Computed values

gaseous BPhCl2⁺, doublet, cation of: dichloro(phenyl)borane; ωB97X-D3(BJ); B–C distance (center to ligand) 1.584 Å; B–Cl distance (center to ligand) 1.729 Å; smallest C–B–Cl bond angle 119 deg; max. bond angle C-B-Cl 120 deg; Cl–B–Cl angle 121 deg